Simulation summary

Task: estimate the PET-OMAD-S (machine-learned potential) result for hexagonal niobium diboride (biaxial ε<sub>∥</sub> = +0.8%, (10-10) plane).
Answer: minimum optical phonon frequency ω<sub>min</sub> at the Γ point (imaginary modes negative) 390.0 cm⁻¹